Computed values

Crystal & System & Theory & Remark & Initial-state Ga 1s binding-energy shift (relative to its element's mean in the defect-free film) [eV] & Initial-state Ga 1s binding-energy shift (relative to the same atom without the defect) [eV] \\
\hline
amorphous InGaZnO4 (cooled at 3 K/ps) & Ga atom (bonded to 4 O; 2.87 Å from the defect) at an O vacancy holding one H (charge +1; as H on metal; the missing O was bonded to 1 Ga and 2 Zn; nearest metals Ga at 1.5 Å, Zn at 2.0 Å, Zn at 2.6 Å, Ga at 2.9 Å and Ga at 2.9 Å) & DFT-r2SCAN & not checked against measurements; a learned potential made the glass; includes a lasting rearrangement of the glass; without the cell's charged background, about 0.2 eV higher per unit of positive charge; with the core hole its sign may differ & 0.05 & 0.02 \\
amorphous Ga2O3 & Ga atom (with a share of the trapped electrons; neighbours O at 1.89, 1.92 and 2.08 Å; nearest metal Ga at 2.54 Å; 1.28 Å from the defect) at an O vacancy holding one H (charge -1; as H on metal; the missing O was bonded to 3 Ga; nearest metals Ga at 1.3 Å, Ga at 1.6 Å, Ga at 2.6 Å, Ga at 3.5 Å and Ga at 3.5 Å) & DFT-r2SCAN & not checked against measurements; a learned potential made the glass; metals trap two of the electrons, and in HSE06 such forms are almost never as stable as charge +1; without the cell's charged background, about 0.2 eV higher per unit of positive charge; with the core hole its sign may differ & 0.01 & -0.35 \\